RbNaZn2As2 in P-3m1 by PET-OMat-S (machine-learned potential) (remark: without LO-TO splitting) → top zone-centre optical mode 230 cm-1
LaZnGe in P6/mmm by MACE-MPA-0 (machine-learned potential) → K0 60 GPa
SrSbBiO6 in P312 by DFT-PBEsol (remark: without LO-TO splitting) → top zone-centre optical mode 627 cm-1
Ce3Ni2O6 in I4/mmm by DFT-r2SCAN (remark: doubtful) → formation energy from the elements -2.81 eV per atom